compound & symmetry & case & functional & result \\
\hline
Ba$_{3}$La$_{4}$O$_{9}$ (barium lanthanum oxide) & R3, rhombohedral & - & HSE06 & lattice constant a 6.347 Å; lattice constant c 27.03 Å \\
Pb$_{4}$SnS$_{3}$Se$_{2}$ & Imm2, orthorhombic & - & HSE06 & lattice constant a 4.251 Å; lattice constant b 6.035 Å; lattice constant c 21.30 Å; density 7.301 g/cm³; mean distance to the nearest neighbour 2.969 Å; shortest distance between two atoms 2.890 Å \\
PtPdAgGa & P4mm & Al substituting for Ga, 1 in 8 & r²SCAN & lattice constant a 2.915 Å; lattice constant c 7.183 Å; mean distance from the doped site to its 12 nearest neighbours 2.691 Å; change in volume per atom -0.139 % \\
BeCd$_{2}$SeTe$_{2}$ & Imm2, orthorhombic & - & r²SCAN & lattice constant a 4.241 Å; lattice constant b 4.298 Å; lattice constant c 18.80 Å \\
AlB2-type NbB2 & P6/mmm & Pt substituting for Nb, 1 in 8 & PBEsol & lattice constant a 3.086 Å; lattice constant c 3.354 Å; mean distance from the doped site to its 12 nearest neighbours 2.505 Å; change in volume per atom 1.976 % \\
ordered Cd$_{0.25}$Zn$_{0.75}$Se & P-4m2, tetragonal & - & r²SCAN & lattice constant a 4.073 Å; lattice constant c 11.65 Å \\
intermetallic HfPdAgAl & F-43m, cubic & point defect $\mathrm{Ge_{Al}}$, site fraction 1/8 & r²SCAN & lattice constant a 6.468 Å; mean distance from the doped site to its 8 nearest neighbours 2.877 Å; change in volume per atom 0.102 % \\
geikielite (MgTiO3) & R-3 & Ru substituting for Mg, 1 in 8 & r²SCAN & lattice constant a 5.063 Å; lattice constant c 13.85 Å; mean distance from the doped site to its 6 nearest neighbours 2.093 Å; change in volume per atom 0.153 % \\